Calculated properties

1. La3As2P (Immm): r2SCAN+rVV10 modulus of elasticity in shear 46.0 GPa, modulus of elasticity 114 GPa, Poisson's ratio (μ) 0.24, mass per unit volume 5.73 g/cm3, bulk modulus −V(∂P/∂V) 73.8 GPa, Ranganathan–Ostoja-Starzewski anisotropy index 0.72
2. intermetallic Ti5PtZn4 (P4/mmm): r²SCAN modulus of elasticity in shear 40.9 GPa, modulus of elasticity 111 GPa, Poisson's ratio (μ) 0.36, mass per unit volume 7.51 g/cm3, bulk modulus −V(∂P/∂V) 130 GPa, Ranganathan–Ostoja-Starzewski anisotropy index 9.5
3. scandium vanadium boride (Sc2VB6) (P6/mmm): r²SCAN modulus of elasticity in shear 228 GPa, modulus of elasticity 503 GPa, Poisson's ratio (μ) 0.10, mass per unit volume 4.11 g/cm3, bulk modulus −V(∂P/∂V) 208 GPa, Ranganathan–Ostoja-Starzewski anisotropy index 0.17
4. Y3RhAl3Ge2 (P-62m): r²SCAN modulus of elasticity in shear 73.2 GPa, modulus of elasticity 177 GPa, Poisson's ratio (μ) 0.21, mass per unit volume 5.60 g/cm3, bulk modulus −V(∂P/∂V) 99.6 GPa, Ranganathan–Ostoja-Starzewski anisotropy index 0.33
5. intermetallic CrPd6Bi (P4/mmm): r²SCAN modulus of elasticity in shear 46.8 GPa, modulus of elasticity 128 GPa, Poisson's ratio (μ) 0.36, mass per unit volume 11.7 g/cm3, bulk modulus −V(∂P/∂V) 154 GPa, Ranganathan–Ostoja-Starzewski anisotropy index 0.62
6. intermetallic Y2Ir2ZnAl (Ibam): r²SCAN modulus of elasticity in shear 36.3 GPa, modulus of elasticity 98.8 GPa, Poisson's ratio (μ) 0.36, mass per unit volume 9.38 g/cm3, bulk modulus −V(∂P/∂V) 119 GPa, Ranganathan–Ostoja-Starzewski anisotropy index 0.36
7. magnesium cobalt phosphide (Mg2Co3P) (R-3m): r²SCAN modulus of elasticity in shear 91.9 GPa, modulus of elasticity 228 GPa, Poisson's ratio (μ) 0.24, mass per unit volume 5.65 g/cm3, bulk modulus −V(∂P/∂V) 146 GPa, Ranganathan–Ostoja-Starzewski anisotropy index 0.20
8. CdPtF6 (R-3): r²SCAN modulus of elasticity in shear 16.2 GPa, modulus of elasticity 41.7 GPa, Poisson's ratio (μ) 0.29, mass per unit volume 6.34 g/cm3, bulk modulus −V(∂P/∂V) 31.0 GPa, Ranganathan–Ostoja-Starzewski anisotropy index 4.3; vs lab value: density = 6.28 g/cm³ (LiSbF6 type, powder)